Calculated properties

compound; case; theory; remark; quadrupole coupling C_Q of ¹¹⁵In [MHz]
InGaZnO4 in a low-density amorphous state at 5.53 g/cm³; In atom (bonded to 6 O at 2.03 to 2.42 Å), sample 4, generated by quenching, no defect introduced; r2SCAN with semicore states; "such values missed their lab check, which had only other elements; a learned potential made the glass"; -212